First-principles data

1. cubic SbNa3 (Fm-3m): DFT (PBE) electron band mass 0.04 m_0
2. TaWMoP3 (P-6m2): DFT (PBEsol) formation energy from the elements -0.75 eV/atom